First-principles data

DFT-r2SCAN predicts that an O vacancy with added NH near the interface of SiO2 on the polar faces of 4H-SiC (model 3) (0.8 Å from interface 1 on the amorphous SiO2 side, Si-face (0001) 4H-SiC/SiO2 interface) (remark: one site in one model; shallow levels aren't counted) has a q (stable for all EF in the 4H-SiC gap) of 0.00 e.